Calculated properties

## (110)-cut slab of B1-GaN (Fm-3m) with 9 cationic layers and vacuum on both sides, clean surface
PBEsol on r2SCAN+rVV10 geometries results
remark: not checked against measurements
energy of the crystal that it was cut from relative to the bulk wurtzite (P63mc) phase: 873.2 meV per cation